1. Mg2Co5GaB2 in P4/mbm: r2SCAN states at the Fermi level 0.40 per eV per atom
2. RuRh2Ga3 in P-3m1: r2SCAN electrons per atom (filled shells, Ru 4d) 7.6, band centre from the Fermi level (filled shells, Ru 4d) -2.33 eV, electrons per atom (filled shells, Rh 4d) 8.4, band centre from the Fermi level (filled shells, Rh 4d) -2.96 eV, electrons per atom (filled shells, Ga 4s) 0.9, band centre from the Fermi level (filled shells, Ga 4s) -7.94 eV